Computed values

* NiSi (Pnma), (100) surface, outer planes as cut: Si/Ni/Ni/Si at depths of 0.0/0.9/1.0/1.9 Å, axes: 5.2 × 3.4 × 5.6 Å: optB88-vdW//rev-vdW-DF2 (remark: not checked against measurements) γ_surf 2.19 J m-2
* initially bare RuAl(110), after adsorbing 8.0 Cl per nm², 1.00 nm² cell: r2SCAN+rVV10 (remark: from a provisional projection; r2SCAN+rVV10's magnetism here may be an artefact) initial-state average ICOHP of the back bonds to Ru left unbroken, for surface Al that gains 1 added Cl neighbors -1.89 eV, ICOHP_avg,after of retained Al–Ru back bonds for surface Al coordinated by 1 added Cl -1.79 eV